Computed values

Q: What does PET-OMat-S (machine-learned potential) give for Al2SbBi (Pm) (Pm order with 56% unlike pairs)?
A: The energy relative to the Pm order with 44% unlike pairs is -1.778 meV/atom.

Task: estimate the PBEsol result for monoclinic ordered Al0.5In0.5N (P2/m) (P2/m configuration, 56% heteroatomic pairs).
Answer: energy relative to the Pm order with 44% unlike pairs 11.24 meV/atom